Computed values

Calculations on Ga on Al's site in alpha-Al2O3 (R-3c) (neutral, 1e20 defects/cm³, averaged over directions) with HSE06 (partly with r²SCAN force constants) + T-matrix and Boltzmann transport (remark: the same calculation in r2SCAN missed its lab check) yield a lattice contribution to the thermal conductivity at 200 K of 55.9 W m-1 K-1, a lattice contribution to the thermal conductivity at 400 K of 23.1 W m-1 K-1 and a lattice contribution to the thermal conductivity at 600 K of 15.2 W m-1 K-1.

Calculations on the reaction Si-N + H2S → Si-SH + H-N of one molecule with one Si-N bond in a-SiN:H with 20 at.% H (Si44N62H26 model) (at one 1.79 Å bond picked for a low transition state, with the attacked Si bonded to 1 H and 3 N, and the leaving N to 1 H and 2 Si at angles of 119° and 126° to the bond, with the molecule beside it, before it reacts) with r²SCAN+rVV10 (remark: the glass is a bond-switching model) yield a Si–N distance for the scissile bond (attacked to departing atom) of 1.81 Å, a r(Si_attacked–S_molecule) of 3.07 Å, a r(S_mol···H_transferred) of 1.35 Å and a distance of the transferred hydrogen atom from the leaving nitrogen atom of 3.09 Å.